Simulation summary

We ran MACE-MPA-0 (machine-learned potential) on Ru2Ir2Co (#160) and found that its lowest optical phonon frequency at Γ (imaginary shown as negative) is 76.02 1/cm. When La14InSn (#123) is calculated with r2SCAN+SOC, the density of electronic states g(E) within roughly 0.4 eV on either side of the Fermi level is 1.285 states/eV per atom. We ran HISS on K2AgCoH6 (P-3m1) and found that its theoretical E_gap is 3.80 eV. When a neutral Sb vacancy (6-fold site) in Ba2HgSb2 (Cmc21) (30-atom cell) is calculated with HSE06 hybrid DFT (remark: doubtful: the k-mesh, or the interpolation on it, may be too coarse), the theoretical maximum bandgap in the neighbourhood of the Fermi energy is 0.484 eV. When Li3MgW2Pd18 (I4mm) is calculated with r2SCAN meta-GGA, the density of electronic states g(E) within roughly 0.4 eV on either side of the Fermi level is 0.744 states/eV per atom and the mixing energy relative to Mg2WPd9 and Li2WPd9 in the P4/mmm structure is 2.875 meV/atom. We ran N12 on Te_I (site 3 of 4) in HgI2Cl (#1) (substitution level 1/16) (remark: doubtful: it includes the strain energy of another functional's geometry) and found that its substitution energy E_sub is 0.96 eV. When Ga substituting for Ge in K3GeSe3 (C2/m) (1 in 4) is calculated with DFT (PBEsol), the substitution energy E_sub is 0.24 eV. We ran r2SCAN meta-GGA on a (100)-oriented surface of ZrRuPdGa (#119) (4.2-Å-thick slab) and found that its theoretical E_gap is 0.00 eV. We ran r2SCAN meta-GGA on neutral V_Co in ZrCo3Ni3Ge6 (#157) (periodic cell with 39 atoms) and found that its density of electronic states g(E) within roughly 0.4 eV on either side of the Fermi level is 0.614 states/eV per atom. When AuSnSb (P213) is calculated with HSE06 hybrid DFT, the density of electronic states g(E) within roughly 0.4 eV on either side of the Fermi level is 0.335 states/eV per atom. When neutral Cu_Se in MoCu3Se4 (#215) (32-atom supercell, referenced to the pure elements) is calculated with MACE-MPA-0 (machine-learned potential), the energy of formation is 2.86 eV. When neutral V_As in Pd3As (#1) (periodic cell with 32 atoms) is calculated with DFT (PBEsol), the density of electronic states g(E) within roughly 0.4 eV on either side of the Fermi level is 0.536 states/eV per atom. We ran optB88-vdW on neutral V_Sn (site 1 of 3) in PbSnS2 (#12) (48-atom supercell, referenced to the pure elements) (remark: doubtful: it includes the strain energy of another functional's geometry) and found that its energy of formation is 1.44 eV. When Ga3Al2As3Sb2 (Cm) is calculated with MGGAC, the conduction-band effective mass is 0.28 m₀. When Sc5SiSe3S (#8) is calculated with DFT (PBEsol), the B_0 is 91 GPa. We ran DFT-LDA on Pt_Al in 2H-silver aluminate (substitution level 1/8) (remark: doubtful) and found that its total spin magnetic moment of the cell is 0.186 μB and its maximum local spin moment is 0.074 μB. We ran r2SCAN meta-GGA on ZnW8N9 (#160) (well-separated dopants) (remark: doubtful: the cell, or its vacuum, may be too small for this result) and found that its pair interaction energy E_int (negative values indicate attraction) is 0.168 eV. When Cu2ZnGeS2Te2 (C2) is calculated with HISS, the theoretical maximum bandgap in the neighbourhood of the Fermi energy is 1.404 eV and the theoretical highest occupied to lowest unoccupied eigenvalue gap is 1.404 eV. When La2AgZn3Ga4 (#115) is calculated with r2SCAN meta-GGA, the lattice parameter a is 4.343 angstrom and the c lattice constant is 10.56 angstrom. We ran r2SCAN meta-GGA on a (110)-cut slab of RuCuZn2 (t ≈ 8 Å, outermost Cu atoms replaced with Ag) and found that its WF is 4.63 eV. When a neutral As-on-Cd antisite in CdPbAs2 (I-42d) (32-atom cell, from the pure elements) is calculated with r2SCAN meta-GGA, the energy of formation is 1.54 eV. When Ge_Ti in ilmenite-type zinc metatitanate (substitution level 1/8) is calculated with DFT (PBEsol), the substitution energy E_sub is 4.36 eV. We ran HSE06 hybrid DFT on neutral V_As (site 2 of 6) in GaAl6PAs6 (#160) (periodic cell with 42 atoms) and found that its theoretical highest occupied to lowest unoccupied eigenvalue gap is 0.000 eV and its maximum local spin moment is 0.070 μB. When Nb3Mo2CrC4N2 (#12) is calculated with HSE06 hybrid DFT (remark: not the ground state; doubtful), the density of electronic states g(E) within roughly 0.4 eV on either side of the Fermi level is 0.341 states/eV per atom and the mixing energy relative to Nb3Mo2CrN6 and Nb3Mo2CrC6 in the C2/m structure is 30.16 meV/atom. When neutral V_Cl in potassium hexachloromanganate(II) (#229) (periodic cell with 44 atoms) is calculated with r2SCAN meta-GGA, the greatest distance moved by any host atom is 0.061 angstrom. We ran PET-OMat-S (machine-learned potential) on IrNi6Cu2Ag3 (#71) and found that its G_VRH is 55.23 GPa, its E_VRH is 148.7 GPa, its ω_max(Γ) of the simulation cell is 248.4 1/cm, its mixing energy relative to IrNi6Cu5 and IrNi6Ag5 in the Immm structure is 41.48 meV/atom, its Poisson's ratio from the Hill-averaged bulk and shear moduli is 0.346 and its polycrystalline longitudinal sound velocity is 4.694 km s⁻¹. We ran rVV10 on a sheet of Ti2MnTe6 (C2/m) (1 layer) and found that its WF is 4.89 eV. When W5RuIr4 (#123) is calculated with SG4, the density of electronic states g(E) within roughly 0.2 eV on either side of the Fermi level is 0.581 states/eV per atom. We ran PET-OMAD-S (machine-learned potential) on SnPb2CdTe4 (#10) and found that its volume per atom is 31.1 Å³/atom. We ran r2SCAN meta-GGA on a (100)-oriented surface of Hg3STe2 (#36) (20.0-Å-thick slab) and found that its γ_surf is 0.12 J m⁻². When Zn substituting for Si (5-fold site) in YIr2Si2 (P4/nmm) (25% Zn) is calculated with DFT (PBEsol), the density of electronic states g(E) within roughly 0.4 eV on either side of the Fermi level is 0.536 states/eV per atom. We ran r2SCAN+rVV10 on a sheet of ZrTi2Sn2S10 and found that its EA is 5.84 eV.